Computed values

- Pt8Ag (I4/mmm): LDA formation energy 0.02 eV/atom
- BaSr3Co2Pd2N2 (Fmmm): PBEsol formation energy -0.50 eV/atom
- AlZr2Cd (P4/mmm): r2SCAN+rVV10 (remark: doubtful: it includes the strain energy of another functional's geometry) formation energy -0.35 eV/atom
- W4Si3C (Fmm2): r2SCAN formation energy 0.19 eV/atom
- Ti3Si4C7 (R3m): vdW-DF3-opt2 formation energy -0.18 eV/atom
- SnPb2S2Te (P-3m1): SCAN formation energy -0.42 eV/atom
- VNb3C2P2 (P3m1): HSE06 formation energy -0.90 eV/atom
- MoTi2In (P4/mmm): HSE06 (remark: doubtful: it includes the strain energy of another functional's geometry) formation energy -0.28 eV/atom
- AlTa2B (P6_3/mmc): PBEsol formation energy -0.48 eV/atom
- K2GeAs2 (Ibam): AM05 (remark: doubtful: it includes the strain energy of another functional's geometry) formation energy -0.43 eV/atom
- KScPo2 (P63/mmc): SCAN+rVV10 formation energy -1.05 eV/atom
- In2Al3P2Sb3 (R3m): AM05 (remark: doubtful: it includes the strain energy of another functional's geometry) formation energy -0.13 eV/atom
- ZnCa3O4 (Cmmm): optB88-vdW formation energy -3.04 eV/atom
- GaAgSr (Imm2): PET-OMAD-S (machine-learned potential) formation energy -0.40 eV/atom
- YSc3Ag4 (P4/mmm): MS-B86bl (remark: doubtful: it includes the strain energy of another functional's geometry) formation energy -0.36 eV/atom
- Sn4NiPd2 (R-3m): HSE06 formation energy -0.42 eV/atom